Simulation summary

Li₂PbO₃ (space group C2/c, No. 15) by r2SCAN => ε_inf 4.85, lattice contribution to the static dielectric constant 22.8, real part of the refractive index 2.20, birefringence 0.171, reflectance in the transparent region below the gap 0.141, high-frequency polarizability α_∞ 8.60 Å³ per formula unit
Ti3SnO8 (space group Immm) by HSE06 => ε_inf 5.42, real part of the refractive index 2.33, birefringence 0.223, reflectance in the transparent region below the gap 0.159, high-frequency polarizability α_∞ 18.5 Å³ per formula unit
Y₂Te₃ (space group C2/m, No. 12) by r2SCAN and r2SCAN+rVV10 => ε_inf 8.27, lattice contribution to the static dielectric constant 8.66, real part of the refractive index 2.88, birefringence 0.101, reflectance in the transparent region below the gap 0.234, high-frequency polarizability α_∞ 29.2 Å³ per formula unit
Ca₂Mo₃O₈ (space group P1̄, No. 2) by HSE06 => ε_inf 4.56, real part of the refractive index 2.14, birefringence 0.484, reflectance in the transparent region below the gap 0.131, high-frequency polarizability α_∞ 22.6 Å³ per formula unit
Sr₂ZnRhO₆ (space group P2₁/c, No. 14) by HSE06 => ε_inf 7.43, real part of the refractive index 2.73, birefringence 0.033, reflectance in the transparent region below the gap 0.215, high-frequency polarizability α_∞ 19.9 Å³ per formula unit
AgHg₃SbO₆ (space group R3̄c, No. 167) by HSE06 => ε_inf 4.36, real part of the refractive index 2.09, birefringence 0.125, reflectance in the transparent region below the gap 0.124, high-frequency polarizability α_∞ 21.4 Å³ per formula unit
InTe (space group P6₃/mmc, No. 194) by r2SCAN and r2SCAN+rVV10 => ε_inf 8.34, lattice contribution to the static dielectric constant 2.07, real part of the refractive index 2.89, birefringence 0.130, reflectance in the transparent region below the gap 0.236, high-frequency polarizability α_∞ 12.2 Å³ per formula unit
YCrIrO₆ (space group P3̄1c, No. 163) by HSE06 => ε_inf 7.28, real part of the refractive index 2.70, birefringence 0.559, reflectance in the transparent region below the gap 0.211, high-frequency polarizability α_∞ 17.5 Å³ per formula unit
CaCo3(P2O7)2 (space group P21/c) by HSE06 => ε_inf 2.91, real part of the refractive index 1.71, birefringence 0.025, reflectance in the transparent region below the gap 0.068, high-frequency polarizability α_∞ 23.0 Å³ per formula unit
Ba₂CaSnTe₄ (space group P2/m, No. 10) by HSE06 => ε_inf 7.46, real part of the refractive index 2.73, birefringence 0.134, reflectance in the transparent region below the gap 0.215, high-frequency polarizability α_∞ 48.8 Å³ per formula unit
HfSnS4 (space group P2/m) by r2SCAN and r2SCAN+rVV10 => ε_inf 7.51, lattice contribution to the static dielectric constant 16.4, real part of the refractive index 2.74, birefringence 0.767, reflectance in the transparent region below the gap 0.216, high-frequency polarizability α_∞ 22.5 Å³ per formula unit
NaMoP2O7 (space group P21/c) by r2SCAN+U and HSE06 => ε_inf 2.82, lattice contribution to the static dielectric constant 4.06, real part of the refractive index 1.68, birefringence 0.045, reflectance in the transparent region below the gap 0.064, high-frequency polarizability α_∞ 12.4 Å³ per formula unit
Rb₂PtS₂ (space group Immm, No. 71) by HSE06 => ε_inf 4.77, real part of the refractive index 2.18, birefringence 0.726, reflectance in the transparent region below the gap 0.138, high-frequency polarizability α_∞ 17.1 Å³ per formula unit
NiMnV₄O₁₂ (space group C2, No. 5) by r2SCAN+U and HSE06 => ε_inf 4.11, lattice contribution to the static dielectric constant 4.53, real part of the refractive index 2.03, birefringence 0.051, reflectance in the transparent region below the gap 0.115, high-frequency polarizability α_∞ 29.6 Å³ per formula unit
Ca2GeSiN4 (space group I-4) by HSE06 => ε_inf 4.68, real part of the refractive index 2.16, birefringence 0.044, reflectance in the transparent region below the gap 0.135, high-frequency polarizability α_∞ 13.2 Å³ per formula unit
PdCrF6 (space group P-1) by r2SCAN+U and HSE06 => ε_inf 3.44, lattice contribution to the static dielectric constant 2.39, real part of the refractive index 1.85, birefringence 0.083, reflectance in the transparent region below the gap 0.090, high-frequency polarizability α_∞ 10.3 Å³ per formula unit
MgPtF₆ (space group R3̄, No. 148) by HSE06 => ε_inf 2.44, real part of the refractive index 1.56, birefringence 0.012, reflectance in the transparent region below the gap 0.048, high-frequency polarizability α_∞ 7.60 Å³ per formula unit
scheelite-type BaMoO₄ (space group I4₁/a, No. 88) by r2SCAN => ε_inf 3.38, lattice contribution to the static dielectric constant 6.05, real part of the refractive index 1.84, birefringence 0.007, reflectance in the transparent region below the gap 0.087, high-frequency polarizability α_∞ 10.6 Å³ per formula unit
KPO₂F₂ (space group Pnma, No. 62) by HSE06 => ε_inf 1.98, real part of the refractive index 1.41, birefringence 0.035, reflectance in the transparent region below the gap 0.029, high-frequency polarizability α_∞ 5.45 Å³ per formula unit
CdI2-type GeI₂ (space group P3̄m1, No. 164) by r2SCAN and r2SCAN+rVV10 => ε_inf 7.36, lattice contribution to the static dielectric constant 35.1, real part of the refractive index 2.71, birefringence 0.589, reflectance in the transparent region below the gap 0.213, high-frequency polarizability α_∞ 17.3 Å³ per formula unit
Sr₂Pd₃O₈ (space group C2/m, No. 12) by r2SCAN => ε_inf 6.11, lattice contribution to the static dielectric constant 4.49, real part of the refractive index 2.47, birefringence 0.624, reflectance in the transparent region below the gap 0.180, high-frequency polarizability α_∞ 27.0 Å³ per formula unit
paramontroseite VO₂ by HSE06 => ε_inf 5.82, real part of the refractive index 2.41, birefringence 0.534, reflectance in the transparent region below the gap 0.171, high-frequency polarizability α_∞ 4.74 Å³ per formula unit; vs experiment: VO2 (P21/c): electronic permittivity = 9.7, refractive index = 2.51 (at 630 nm)
In2VO5 (space group Pna21) by PBEsol+U => ε_inf 6.29, lattice contribution to the static dielectric constant 14.3, real part of the refractive index 2.51, birefringence 0.227, reflectance in the transparent region below the gap 0.185, high-frequency polarizability α_∞ 14.2 Å³ per formula unit
ZnTeO₄ (space group Pbcn, No. 60) by r2SCAN => ε_inf 4.42, lattice contribution to the static dielectric constant 9.72, real part of the refractive index 2.10, birefringence 0.041, reflectance in the transparent region below the gap 0.126, high-frequency polarizability α_∞ 8.56 Å³ per formula unit